First-principles data

Crystal; Symmetry; Functional; Formation energy relative to the convex hull [meV/atom]; Density ρ [g/cc]
Co₃O₂F₄; P2₁/c; r2SCAN+U; 76; 4.86